We ran r²SCAN on a (20-1)-oriented surface of monoclinic Hf3Zr2Fe2 [C2/m, #12] (outermost layer a half-occupied layer of Zr, subsurface Hf) and found that its outer atoms move out from slab middle (Zr) is -0.33 Å. We ran r2SCAN+rVV10 on a (111)-oriented surface of tetragonal cesium tetrachloroplatinate(II) (Cs2PtCl4) [P4/mmm, #123] (outermost layer Cl, subsurface Cs2PtCl2) and found that its outer atoms move out from slab middle (Cl) is -0.08 Å. We ran r²SCAN on a (010)-oriented surface of orthorhombic MnSnSb2O8 [Cmmm, #65] (outermost layer 2 O, subsurface MnSnSb2O4) and found that its outer atoms move out from slab middle (O) is 0.02 Å. When the (110) surface of Hg3CdSe4 [Pmn21] (ending in CdSe over HgSe) is calculated with r2SCAN+rVV10, the outer atoms move out from slab middle (Cd) is -0.69 Å and the outer atoms move out from slab middle (Se) is 0.18 Å. We ran r2SCAN+rVV10 on a (512)-oriented surface of monoclinic Ba6Te2Se3S [C2/m, #12] (outermost layer Ba2TeSe (out of Ba6Te2Se3S), subsurface Ba4TeSe2S (out of Ba6Te2Se3S) and Ba6Te2Se3S) and found that its outer atoms move out from slab middle (Ba) is -0.22 Å, its outer atoms move out from slab middle (Te) is 0.04 Å and its outer atoms move out from slab middle (Se) is -0.22 Å. When a (100)-oriented surface of tetragonal VAuGa [P4/nmm, #129] (outermost layer a half-occupied layer of VAuGa, subsurface VAuGa) is calculated with r²SCAN, the outer atoms move out from slab middle (V) is -0.07 Å, the outer atoms move out from slab middle (Au) is -0.58 Å and the outer atoms move out from slab middle (Ga) is -0.18 Å. We ran r²SCAN on a (100)-oriented surface of orthorhombic La2Mg4CoCu [Amm2, #38] (outermost layer a half-occupied layer of LaCo, subsurface Mg) and found that its outer atoms move out from slab middle (Co) is -2.02 Å and its outer atoms move out from slab middle (La) is -0.32 Å. We ran r²SCAN on a (010)-oriented surface of orthorhombic CaTi5O11 [Pnma, #62] (outermost layer O, subsurface O and Ti2O) and found that its outer atoms move out from slab middle (O) is 0.03 Å. When the (001) surface of GdOBr [P4/nmm] (ending in Br over Gd) is calculated with r2SCAN+rVV10, the outer atoms move out from slab middle (Br) is 0.04 Å. We ran r²SCAN on the (011) surface of La3BiO7 [Cmcm] (ending in O over 2 O) and found that its outer atoms move out from slab middle (O) is -0.10 Å. When a (010)-oriented surface of orthorhombic Ta3W [Cmcm, #63] (outermost layer Ta3W, subsurface Ta3W) is calculated with r²SCAN, the outer atoms move out from slab middle (W) is -0.17 Å and the outer atoms move out from slab middle (Ta) is -0.06 Å. When a (100)-oriented surface of cubic cuprous nitride (outermost layer a half-occupied layer of Cu, subsurface Cu2N) is calculated with r²SCAN, the outer atoms move out from slab middle (Cu) is -0.04 Å. When the (110) surface of GdAlO3 [Imma] (ending in half a plane of GdO over O) is calculated with r²SCAN, the outer atoms move out from slab middle (O) is -0.22 Å and the outer atoms move out from slab middle (Gd) is 0.01 Å. When the (11-20) surface of Na2Ta4O11 [R-3c] (ending in 2 O (out of TaO2) over half a plane of O, 2 Ta, 2 O, Ta (out of TaO2) and 2 O) is calculated with r²SCAN, the outer atoms move out from slab middle (O) is -0.03 Å. When a (001)-oriented surface of monoclinic SbAsTe3 [C2/m, #12] (outermost layer As, subsurface Te) is calculated with r2SCAN+rVV10, the outer atoms move out from slab middle (As) is -0.23 Å. When a (10-10)-oriented surface of hexagonal Ho5Ge3C [P6_3/mcm, #193] (outermost layer Ge, subsurface Ho) is calculated with r²SCAN, the outer atoms move out from slab middle (Ge) is -0.13 Å. We ran r²SCAN on a (11-21)-oriented surface of C40 tantalum digermanide (outermost layer TaGe2, subsurface TaGe2 and TaGe2) and found that its outer atoms move out from slab middle (Ge) is 0.01 Å and its outer atoms move out from slab middle (Ta) is -0.32 Å. When the (10-10) surface of Y3CuSiS7 [P63] (ending in S over S and Y) is calculated with r²SCAN, the outer atoms move out from slab middle (S) is -0.01 Å. We ran r²SCAN on the (111) surface of Cr [Pm-3n] (ending in half a plane of Cr over Cr) and found that its outer atoms move out from slab middle (Cr) is -0.20 Å. We ran r²SCAN on a (0001)-oriented surface of hexagonal NdCuSi [P6_3/mmc, #194] (outermost layer a half-occupied layer of Nd, subsurface CuSi) and found that its outer atoms move out from slab middle (Nd) is -0.37 Å. We ran r2SCAN+rVV10 on a (010)-oriented surface of orthorhombic Rb2SnAs2 [Ibam, #72] (outermost layer Rb, subsurface As) and found that its outer atoms move out from slab middle (Rb) is 0.00 Å. We ran r²SCAN on the (110) surface of BiIrS [P213] (ending in S over Ir) and found that its outer atoms move out from slab middle (S) is -0.25 Å. We ran r2SCAN+rVV10 on a (10-1)-oriented surface of monoclinic ordered Sb2Se1.5S1.5 [P2_1/m, #11] (outermost layer Se, subsurface Se) and found that its outer atoms move out from slab middle (Se) is -0.15 Å. When a (210)-oriented surface of cubic ordered Ga0.25Al0.75P [P-43m, #215] (outermost layer a half-occupied layer of GaAl, subsurface 2 P) is calculated with r²SCAN, the outer atoms move out from slab middle (Ga) is -0.69 Å and the outer atoms move out from slab middle (Al) is -0.77 Å. When the (110) surface of CoAsS [Pmn21] (ending in AsS over 2 Co) is calculated with r²SCAN, the outer atoms move out from slab middle (S) is -0.16 Å and the outer atoms move out from slab middle (As) is -0.07 Å. When the (201) surface of Zr2SeS3 [C2/m] (ending in S over S, Zr, S and Zr) is calculated with r2SCAN+rVV10, the outer atoms move out from slab middle (S) is -0.17 Å. When a (100)-oriented surface of zircon-type lutetium vanadate (outermost layer O, subsurface LuVO2) is calculated with r²SCAN, the outer atoms move out from slab middle (O) is -0.06 Å. We ran r²SCAN on a (010)-oriented surface of monoclinic Ba3BiO6 [P2_1/c, #14] (outermost layer O, subsurface O and BaO) and found that its outer atoms move out from slab middle (O) is -0.53 Å. We ran r²SCAN on the (100) surface of LaNiSb [F-43m] (ending in half a plane of Ni over LaSb) and found that its outer atoms move out from slab middle (Ni) is -0.85 Å. We ran r²SCAN on a (201)-oriented surface of tetragonal TlPrMo2O8 [P4/nnc, #126] (outermost layer O (out of Mo2O2), subsurface O, a half-occupied layer of Mo2O2, O, TlPrO2, O, O, Mo2O (out of Mo2O2) and O) and found that its outer atoms move out from slab middle (O) is 0.09 Å. When a (001)-oriented surface of tetragonal La2Bi [I4/mmm, #139] (outermost layer La, subsurface Bi) is calculated with r2SCAN+rVV10, the outer atoms move out from slab middle (La) is -0.24 Å. We ran r2SCAN+U on a (10-14)-oriented surface of rhombohedral Ba2NiTeO6 [R-3m, #166] (outermost layer a half-occupied layer of Ba, subsurface O) and found that its outer atoms move out from slab middle (Ba) is -0.25 Å.